Computed values

Within HSE06 on r²SCAN geometries, an O atom (bonded to 2 In, 1 Ga and 1 Zn; 3.46 Å from the defect) at interstitial H (charge -1; as H on metal; nearest metals Zn at 1.6 Å, Zn at 1.7 Å, In at 3.2 Å, In at 3.2 Å and Ga at 3.3 Å) in InGaZnO₄ (amorphous) (remark: such values missed their lab check; a learned potential made the glass; usually not the lowest form at this charge) is found to have a ¹⁷O quadrupole coupling C_Q (eQV_zz/h) of -1.94 MHz.